Calculated properties

crystal	functional	shortest bond from adsorbate C to surface Ir [Å]	shortest bond from adsorbate O to surface Ir [Å]	C-H bond length within the adsorbate [Å]	C-C bond length within the adsorbate [Å]	C-O bond length within the adsorbate [Å]
CH3CO on Ir(111)	rev-vdW-DF2	1.98	2.14	1.10	1.50	1.27